DFT results

We ran r2SCAN on the (111) surface plane of FeCo (Fd-3m) and found that its surface energy σ is 2.65 J/m².